Simulation summary

When KCaP3O9 (space group P-6c2) is calculated with DFT (r2SCAN), the k²_max (thickness-shear mode) is 0.6 %, the maximum effective transverse piezoelectric coefficient e31,f is 0.12 C m⁻² and the highest figure of merit for piezoelectric energy harvesting is 0.3 GPa.
We ran DFT (r2SCAN) on Hf2FePdSb2 (space group I-42d) and found that its k²_max (thickness-shear mode) is 1.2 %, its maximum effective transverse piezoelectric coefficient e31,f is 0.62 C m⁻² and its highest figure of merit for piezoelectric energy harvesting is 1.6 GPa.
We ran DFT (r2SCAN) on RbVO2(SO4)·3H2O (space group P21) and found that its k²_max (thickness-shear mode) is 4.1 %, its maximum effective transverse piezoelectric coefficient e31,f is 0.22 C m⁻² and its highest figure of merit for piezoelectric energy harvesting is 1.0 GPa.
When BaIn2Te4 (space group I422) is calculated with r2SCAN+rVV10 and r2SCAN, the k²_max (thickness-shear mode) is 0.2 %, the maximum effective transverse piezoelectric coefficient e31,f is 0.12 C m⁻² and the highest figure of merit for piezoelectric energy harvesting is 0.16 GPa.
We ran DFT (r2SCAN) on HgZnS2 (space group Pna21) and found that its k²_max (thickness-shear mode) is 3.2 %, its maximum effective transverse piezoelectric coefficient e31,f is 0.50 C m⁻² and its highest figure of merit for piezoelectric energy harvesting is 2.0 GPa.
When CuZnW2O8 (space group P1) is calculated with r2SCAN and HSE06, the k²_max (thickness-shear mode) is 16.6 %, the maximum effective transverse piezoelectric coefficient e31,f is 1.76 C m⁻² and the highest figure of merit for piezoelectric energy harvesting is 18.6 GPa.
When Y2Mo3O12 (space group Pba2) is calculated with DFT (r2SCAN), the k²_max (thickness-shear mode) is 1.3 %, the maximum effective transverse piezoelectric coefficient e31,f is 0.21 C m⁻² and the highest figure of merit for piezoelectric energy harvesting is 0.61 GPa.
We ran DFT (r2SCAN) on Na5Sm4Si4O16F (space group I-4) and found that its k²_max (thickness-shear mode) is 0.6 %, its maximum effective transverse piezoelectric coefficient e31,f is 0.30 C m⁻² and its highest figure of merit for piezoelectric energy harvesting is 0.75 GPa.
We ran DFT (r2SCAN) on BeSnAsP (space group I2_12_12_1) and found that its k²_max (thickness-shear mode) is 0.1 %, its maximum effective transverse piezoelectric coefficient e31,f is 0.07 C m⁻² and its highest figure of merit for piezoelectric energy harvesting is 0 GPa.
When CaLaFeTiO6 (space group Pc) is calculated with r2SCAN+U and HSE06, the k²_max (thickness-shear mode) is 0.5 %, the maximum effective transverse piezoelectric coefficient e31,f is 0.74 C m⁻² and the highest figure of merit for piezoelectric energy harvesting is 1.4 GPa.
When MgZn7O8 (space group Cm) is calculated with DFT (r2SCAN), the k²_max (thickness-shear mode) is 15.9 %, the maximum effective transverse piezoelectric coefficient e31,f is 1.34 C m⁻² and the highest figure of merit for piezoelectric energy harvesting is 20.3 GPa.
When Cs4Cu3F10 (space group C2) is calculated with r2SCAN and HSE06, the k²_max (thickness-shear mode) is 0.3 %, the maximum effective transverse piezoelectric coefficient e31,f is 0.08 C m⁻² and the highest figure of merit for piezoelectric energy harvesting is 0.1 GPa.
When CaFe2Si4O12 (space group C2) is calculated with r2SCAN+U and HSE06, the k²_max (thickness-shear mode) is 6.5 %, the maximum effective transverse piezoelectric coefficient e31,f is 0.59 C m⁻² and the highest figure of merit for piezoelectric energy harvesting is 3.9 GPa.
We ran DFT (r2SCAN) on γ-KNO3 and found that its k²_max (thickness-shear mode) is 11.7 %, its maximum effective transverse piezoelectric coefficient e31,f is 0.23 C m⁻² and its highest figure of merit for piezoelectric energy harvesting is 1.4 GPa.
When Hf3GeO8 (space group P-43m) is calculated with DFT (r2SCAN), the k²_max (thickness-shear mode) is 4.3 %, the maximum effective transverse piezoelectric coefficient e31,f is 1.11 C m⁻² and the highest figure of merit for piezoelectric energy harvesting is 6.9 GPa.
We ran DFT (r2SCAN) on kesterite Ag2ZnGeS4 (space group I-4) and found that its k²_max (thickness-shear mode) is 6.8 %, its maximum effective transverse piezoelectric coefficient e31,f is 0.40 C m⁻² and its highest figure of merit for piezoelectric energy harvesting is 2.0 GPa.
When Ba2GeTe4 (space group Ama2) is calculated with r2SCAN+rVV10 and r2SCAN, the k²_max (thickness-shear mode) is 16.3 %, the maximum effective transverse piezoelectric coefficient e31,f is 0.69 C m⁻² and the highest figure of merit for piezoelectric energy harvesting is 4.1 GPa.
When Zn3ScGaO6 (space group R3m) is calculated with DFT (r2SCAN), the k²_max (thickness-shear mode) is 0.7 %, the maximum effective transverse piezoelectric coefficient e31,f is 0.27 C m⁻² and the highest figure of merit for piezoelectric energy harvesting is 0.68 GPa.
We ran DFT (r2SCAN) on SrCaGe2N4 (space group I-4) and found that its k²_max (thickness-shear mode) is 23.4 %, its maximum effective transverse piezoelectric coefficient e31,f is 2.75 C m⁻² and its highest figure of merit for piezoelectric energy harvesting is 46.6 GPa.
We ran r2SCAN+rVV10 and r2SCAN on Sn4Se3S (space group Pm) and found that its k²_max (thickness-shear mode) is 1.3 %, its maximum effective transverse piezoelectric coefficient e31,f is 0.24 C m⁻² and its highest figure of merit for piezoelectric energy harvesting is 0.24 GPa.
We ran DFT (r2SCAN) on Y2Cu2O2TeSe (space group P4mm) and found that its k²_max (thickness-shear mode) is 0.6 %, its maximum effective transverse piezoelectric coefficient e31,f is 0.14 C m⁻² and its highest figure of merit for piezoelectric energy harvesting is 0.12 GPa.
When MgHgS2 (space group Pmc2_1) is calculated with DFT (r2SCAN), the k²_max (thickness-shear mode) is 6.4 %, the maximum effective transverse piezoelectric coefficient e31,f is 0.59 C m⁻² and the highest figure of merit for piezoelectric energy harvesting is 3.1 GPa.
We ran DFT (r2SCAN) on Zn4V2O9 (space group P21) and found that its k²_max (thickness-shear mode) is 3.0 %, its maximum effective transverse piezoelectric coefficient e31,f is 0.55 C m⁻² and its highest figure of merit for piezoelectric energy harvesting is 2.4 GPa.
We ran DFT (r2SCAN) on Li2SiF6 (space group P321) and found that its k²_max (thickness-shear mode) is 0.5 %, its maximum effective transverse piezoelectric coefficient e31,f is 0.16 C m⁻² and its highest figure of merit for piezoelectric energy harvesting is 0.48 GPa.
We ran r2SCAN+U and HSE06 on LaMgFeSnO6 (space group Pc) and found that its k²_max (thickness-shear mode) is 1.9 %, its maximum effective transverse piezoelectric coefficient e31,f is 0.75 C m⁻² and its highest figure of merit for piezoelectric energy harvesting is 3.0 GPa.
We ran DFT (r2SCAN) on 6H-ZnS (space group P63mc) and found that its k²_max (thickness-shear mode) is 0.4 %, its maximum effective transverse piezoelectric coefficient e31,f is 0.15 C m⁻² and its highest figure of merit for piezoelectric energy harvesting is 0.3 GPa.
We ran DFT (r2SCAN) on Ca2Si5N8 (space group Cc) and found that its k²_max (thickness-shear mode) is 0.1 %, its maximum effective transverse piezoelectric coefficient e31,f is 0.16 C m⁻² and its highest figure of merit for piezoelectric energy harvesting is 0.3 GPa.
When Ag2CdGeTe4 (space group I-4) is calculated with r2SCAN+rVV10 and r2SCAN, the k²_max (thickness-shear mode) is 0.9 %, the maximum effective transverse piezoelectric coefficient e31,f is 0.16 C m⁻² and the highest figure of merit for piezoelectric energy harvesting is 0.2 GPa.
We ran r2SCAN+U and HSE06 on Bi2MnGaO6 (space group P1) and found that its k²_max (thickness-shear mode) is 37.6 %, its maximum effective transverse piezoelectric coefficient e31,f is 3.13 C m⁻² and its highest figure of merit for piezoelectric energy harvesting is 23.7 GPa.
When AgGaSnTe4 (space group I-4) is calculated with r2SCAN+rVV10 and r2SCAN, the k²_max (thickness-shear mode) is 1.4 %, the maximum effective transverse piezoelectric coefficient e31,f is 0.23 C m⁻² and the highest figure of merit for piezoelectric energy harvesting is 0.42 GPa.
We ran DFT (r2SCAN) on La3Y13O24 (space group P1) and found that its k²_max (thickness-shear mode) is 0.1 %, its maximum effective transverse piezoelectric coefficient e31,f is 0.07 C m⁻² and its highest figure of merit for piezoelectric energy harvesting is 0.04 GPa.
When BaZnOTe (space group P63mc) is calculated with r2SCAN+rVV10 and r2SCAN, the k²_max (thickness-shear mode) is 2.6 %, the maximum effective transverse piezoelectric coefficient e31,f is 0.34 C m⁻² and the highest figure of merit for piezoelectric energy harvesting is 1.4 GPa.